Calculated properties

Formula & Space group & Method & Remark & Energy of the lowest plasmon for the best-conducting or the mean polarisation [eV] \\
\hline
Ta₃AlC₄ & No. 221 & r²SCAN, for the best-conducting or the mean polarisation & above a zero of ε1 at 1.71 eV that is too damped to count & 22.11 \\
Zr₈N₅ & No. 115 & r²SCAN, for the best-conducting or the mean polarisation & above a zero of ε1 at 3.96 eV that is too damped to count & 15.14 \\
Pd₂SnSe₃ & No. 164 & r²SCAN+rVV10, for the best-conducting or the mean polarisation & above a zero of ε1 at 1.45 eV that is too damped to count & 18.45 \\
Li2YSi2 & I4/mmm & r²SCAN+rVV10, for the best-conducting or the mean polarisation & above a zero of ε1 at 1.06 eV that is too damped to count & 14.81 \\
MnFe₂Co₃ & No. 123 & r²SCAN, for the best-conducting or the mean polarisation & above a zero of ε1 at 0.99 eV that is too damped to count & 9.00 \\
YZr₂Sn & No. 225 & r²SCAN, for the best-conducting or the mean polarisation & above a zero of ε1 at 2.35 eV that is too damped to count & 15.00 \\
Pt5TlP & P4/mmm & r²SCAN, for the best-conducting or the mean polarisation & above a zero of ε1 at 0.53 eV that is too damped to count & 18.65 \\
ZrNbSn & No. 139 & r²SCAN, for the best-conducting or the mean polarisation & above a zero of ε1 at 1.18 eV that is too damped to count & 16.61 \\
V5Ge3 & I4/mcm & r²SCAN, for the best-conducting or the mean polarisation & above a zero of ε1 at 3.47 eV that is too damped to count & 20.11 \\
Hf₃GaN & No. 63 & r²SCAN, for the best-conducting or the mean polarisation & above a zero of ε1 at 1.60 eV that is too damped to count & 16.81 \\
Hf3O & R-3c & r²SCAN, for the best-conducting or the mean polarisation & above a zero of ε1 at 0.40 eV that is too damped to count & 10.38 \\
DyNiAl & No. 189 & r²SCAN, for the best-conducting or the mean polarisation & above a zero of ε1 at 1.44 eV that is too damped to count & 14.93 \\
Fe₄AlSi₃ & No. 146 & r²SCAN, for the best-conducting or the mean polarisation & above a zero of ε1 at 0.46 eV that is too damped to count & 21.60 \\
NbNiP₂ & No. 62 & r²SCAN, for the best-conducting or the mean polarisation & above a zero of ε1 at 0.54 eV that is too damped to count & 21.81 \\
PrGeSi & No. 109 & r²SCAN, for the best-conducting or the mean polarisation & - & 14.45 \\
Y₂ON & No. 166 & r²SCAN, for the best-conducting or the mean polarisation & - & 2.69 \\